## lanthanum indium silicide (La₂InSi₂) (C2/m)
PET-OMAD-S (machine-learned potential) results
remark: without LO-TO splitting
maximum zone-center phonon frequency (no LO-TO splitting): 411 1/cm

## Al₄As₄Bi₃In₃ (R3m)
SevenNet-0 (machine-learned potential) results
remark: without LO-TO splitting
maximum zone-center phonon frequency (no LO-TO splitting): 320 1/cm

## cubic Si₂Sr
DFT (r2SCAN) results
remark: without LO-TO splitting
maximum zone-center phonon frequency (no LO-TO splitting): 410 1/cm

## rubidium titanium selenide (RbTiSe₂) (C2/c)
PET-OMat-S (machine-learned potential) results
remark: without LO-TO splitting
maximum zone-center phonon frequency (no LO-TO splitting): 345 1/cm

## lead copper oxide (PbCuO₂) (Cmmm)
DFT (PBEsol) results
remark: without LO-TO splitting
maximum zone-center phonon frequency (no LO-TO splitting): 499 1/cm

## manganese tantalum niobium oxide (Mn₄TaNbO₉) (P3c1)
PET-OMat-S (machine-learned potential) results
remark: without LO-TO splitting
maximum zone-center phonon frequency (no LO-TO splitting): 742 1/cm

## Pb2ZrO2Se2 (I4/mmm)
DFT (PBEsol) results
remark: without LO-TO splitting
maximum zone-center phonon frequency (no LO-TO splitting): 401 1/cm

## K2CuAuBr6 (I4/mmm)
PET-MAD-S 1.6 (machine-learned potential) results
remark: without LO-TO splitting
maximum zone-center phonon frequency (no LO-TO splitting): 299 1/cm

## ordered Ga₂Si₁.₅Ge₀.₅O₇ (R-3m)
MACE-MPA-0 (machine-learned potential) results
remark: without LO-TO splitting
maximum zone-center phonon frequency (no LO-TO splitting): 1115 1/cm

## C₁₀H₁₂N₂O₈S₂ (P-1), at 1 GPa
r2SCAN+D3(BJ) results
remark: without LO-TO splitting
maximum zone-center phonon frequency (no LO-TO splitting): 3276 1/cm

## MgZnO2 (I-42d), +1.5% biaxial strain in the (001) plane, other dimensions held
DFT (PBEsol) results
remark: without LO-TO splitting
maximum zone-center phonon frequency (no LO-TO splitting): 516 1/cm

## hafnium magnesium silicide (Hf₂MgSi₂) (Immm)
PET-OMat-S (machine-learned potential) results
remark: without LO-TO splitting
maximum zone-center phonon frequency (no LO-TO splitting): 453 1/cm